hybrid DFT (HSE06) gives C14H10Cl2N2O (P-1) a computed E_gap of 3.8 eV.
r2SCAN+rVV10 gives Br8 La1 Tl5 (I-4) a mean net atomic charge of Tl from Bader analysis of 0.69 e, a mean net atomic charge of La from Bader analysis of 2.02 e and a mean net atomic charge of Br from Bader analysis of -0.68 e.
r2SCAN shifted to the HSE06 gap gives Np1 O6 Se2 (P2_1/c) a direct absorption onset at α = 1 μm⁻¹ of 3.55 eV, a computed absorption onset relative to the band gap of 0.08 eV, a direct absorption onset at α = 10 μm⁻¹ of 5.26 eV, an absorption coefficient at 589 nm from direct transitions of 0.00 per μm and a maximum theoretical PV efficiency for a 0.5-micrometer-thick absorber (direct absorption only) of 1.1 %.
DFT (r2SCAN) predicts that CuVO3F (P-1) has a total magnetic moment per atom of 0.0 Bohr magnetons per atom.
r2SCAN+U predicts that F6 Rb2 W1 (P-3m1) has a density of states effective mass for electrons of 5.9 m_0, an effective conduction band density of states (300 K) of 3.6e+20 cm^-3, a gap to the next-higher conduction band in the same spin channel of 2.15 eV, a separation between the spin-up and spin-down conduction band minima of 0.88 eV, a mh of 16 m_0 and a hole density-of-states effective mass of 12 m_0.
DFT (r2SCAN) gives Co5 Cu1 Ga6 (P2/m) a number of electrons in occupied 4p states per Ga atom of 2.4 and an occupied Ga 4p band centre relative to EF of -4.75 eV.
r2SCAN+rVV10 shifted to the HSE06 gap predicts that Ag1 B2 Br8 Rb1 (R-3) has a RI at 589 nm (polarization ⊥ c) of 1.93 and a refractive index for 589 nm light polarised parallel to the c-axis of 1.92.
DFT (r2SCAN) predicts that K2 La1 Nb5 O15 (P4/mbm) has an E_f of -3.0 eV per atom.